Q: What does DFT-PBEsol give for the neutral chromium vacancy (8-fold site) in tetragonal Al4Cr3 in I4/mmm (35-site supercell)?
A: The density of electronic states g(E) within roughly 0.4 eV on either side of the Fermi level is 0.656 states/eV per atom, the spin polarization P close to the Fermi level is -1.25 %, the cell spin magnetic moment is 7.166 μ_B and the maximum local spin moment is 1.713 μ_B.

Q: What does vdW-DF3-opt1 give for a tellurium atom occupying an arsenic lattice site (site 2 of 2) in tetragonal In8N3As5 in I-4m2 (1 in every 10 substituted)?
A: The density of electronic states g(E) within roughly 0.4 eV on either side of the Fermi level is 0.147 states/eV per atom.

Q: What does PET-OMAD-S (machine-learned potential) give for SrAgCu in P-6m2?
A: The lowest Γ-point phonon frequency excluding acoustic modes (imaginary reported as negative) is 96.67 cm-1.

Task: estimate the DFT-PBEsol result for tetragonal In12AgMg3 in P4/mmm.
Answer: formation enthalpy -0.04 eV per atom

Q: What does DFT (LDA) give for Cd substituting for Al (3-fold site) in PdAl3 in P21/m (5.56% Cd)?
A: The density of electronic states g(E) within roughly 0.4 eV on either side of the Fermi level is 0.274 states/eV per atom.

Task: estimate the MACE-MPA-0 (machine-learned potential) result for monoclinic NiTa2Ge in P2_1/m.
Answer: formation enthalpy -0.31 eV per atom

Task: estimate the GAM result for Ca substituting for Mg in BaMgGa in P4/nmm (1 in 8).
Answer: substitutional energy 0.32 eV

Task: estimate the DFT-PBEsol result for neutral interstitial oxygen in tetragonal AlCuAg2Se4 in I-4 (32-atom supercell, elemental reference states).
Answer: E_f -1.08 eV

Q: What does rSCAN give for tetragonal Ga7MgBa2 in P-4m2?
A: The density of electronic states g(E) within roughly 0.4 eV on either side of the Fermi level is 0.273 states/eV per atom.

Task: estimate the DFT-PBEsol result for orthorhombic TaGaBa4O8 in Cmmm.
Answer: computed widest gap in the density of states around E_F 3.349 eV and computed HOMO-LUMO gap 3.349 eV

Task: estimate the rev-vdW-DF2 result for the orthorhombic RhTi3 (001) surface in Cmcm (d_slab = 4.4 Å).
Answer: E_vac − E_F 4.19 eV

Task: estimate the HSE12s result for a copper atom occupying a chromium lattice site in Cu3Au-type Pt3Cr (1 in every 8 substituted).
Answer: density of electronic states g(E) within roughly 0.4 eV on either side of the Fermi level 0.703 states/eV per atom, spin polarization P close to the Fermi level 15.33 % and maximum local spin moment 3.606 μ_B

Q: What does DFT-r2SCAN give for the neutral germanium vacancy (site 1 of 2) in 4H-germanium carbide (C-rich limit, 32-atom supercell)?
A: The E_f is 6.90 eV.

Q: What does DFT-r2SCAN give for a hafnium atom occupying an yttrium lattice site in monoclinic Ag6YMg in C2/m (1 in every 4 substituted)?
A: The length of lattice vector a is 9.407 angstrom, the unit cell dimension b is 4.170 angstrom, the lattice parameter c is 8.430 angstrom, the ⟨d_NN⟩ (dopant site, 12-fold coordination) is 2.946 angstrom and the relative change in volume per atom is -1.493 %.

Q: What does DFT-r2SCAN give for a neutral H interstitial in Rh3Zn in P63/mmc (24-atom cell)?
A: The largest host-atom relaxation distance is 0.034 angstrom.

Q: What does r²SCAN+SOC give for the hexagonal IrBa (11-20) surface in P6_3/mmc (d_slab = 7.9 Å)?
A: The E_vac − E_F is 2.63 eV.